Calculated properties

NaLaYAg (space group P4mm, #99) by GGA-PBEsol → enthalpy of formation 0.01 eV/atom
PbSn₃Se₄ (space group Cmmm, #65) by DFT-LDA → enthalpy of formation -0.43 eV/atom
In₂BiPO₈ (space group Immm, #71) by r²SCAN+rVV10 → enthalpy of formation -1.55 eV/atom
nitratine (sodium nitrate) by DFT-LDA (remark: doubtful: it includes the strain energy of another functional's geometry) → enthalpy of formation -1.27 eV/atom [experimental value: formation enthalpy = -466.68 kJ/mol (298 K)]
Ba₃Ga₄O₉ (space group R-3m, #166) by AM05 (remark: doubtful: it includes the strain energy of another functional's geometry) → enthalpy of formation -2.22 eV/atom
HfW₂Si₂C₅ (space group R3m, #160) by PET-OMat-S (machine-learned potential) → enthalpy of formation 0.22 eV/atom
Ti₂TaC₂ (space group C2/c, #15) by OFR2 → enthalpy of formation -0.83 eV/atom
Y₂NBi (space group P4/nmm, #129) by rMS-RPBEl → enthalpy of formation -1.28 eV/atom
Pb₂Zn₅S₅Te₂ (space group R3m, #160) by r²SCAN+SOC → enthalpy of formation -0.60 eV/atom
Fe₅SiAs (space group P4/mmm, #123) by MACE-MPA-0 (machine-learned potential) (remark: doubtful: it relaxed to a cell whose proportions differ from the given one's by over 8%) → enthalpy of formation -0.09 eV/atom
CdTlAs₃O₆ (space group R3, #146) by GGA-PBEsol → enthalpy of formation -1.09 eV/atom
HfTi2Zn3 (space group P4/mmm) by optB88-vdW (remark: doubtful: it includes the strain energy of another functional's geometry) → enthalpy of formation -0.20 eV/atom